| compound | symmetry | case | theory | E$_{surf}$ [J/m2] |
|---|---|---|---|---|
| orthorhombic V$_3$B$_4$ | Immm | (110) face | DFT (r2SCAN) | 3.2 |
| orthorhombic barium disilicide | - | (010) face | DFT (r2SCAN) | 0.5 |
| cubic TlPaO$_3$ | Pm$\bar{3}$m | (310) face | DFT (r2SCAN) | 0.9 |
| monoclinic Zr$_3$NbC | C2/m | (100) face | DFT (r2SCAN) | 1.9 |